crystal & symmetry & case & functional & result & measured \\
\hline
cubic C₄CoLiO₄ & P4̄3m & - & sX-LDA & theoretical max. energy gap near E_F 4.836 eV; theoretical energy separation between the highest filled and lowest empty states 4.836 eV & - \\
trigonal Cd₂HgTe₃ & P3m1 & Zn(Cd) center (site 4 of 4), 1 in 12 & HISS & theoretical max. energy gap near E_F 1.126 eV; theoretical energy separation between the highest filled and lowest empty states 1.126 eV & - \\
tetragonal AlCu₂GaSe₄ & I4̄2m & Zn(Al) center, 1 in 5 & optB86b-vdW & theoretical max. energy gap near E_F 0.302 eV; theoretical energy separation between the highest filled and lowest empty states 0.000 eV & undoped CuAl0.5Ga0.5Se2 (alloy): band gap 2.21 eV (single crystal, 10 K, from A exciton series, wavelength-modulated reflectivity) \\
orthorhombic CsH₂I & Pmmn & Te(I) center, 1 in 8 & HSEsol & theoretical max. energy gap near E_F 3.008 eV; theoretical energy separation between the highest filled and lowest empty states 1.206 eV; net spin magnetic moment per cell 1 μ_B; largest on-site spin moment 0.563 μ_B & - \\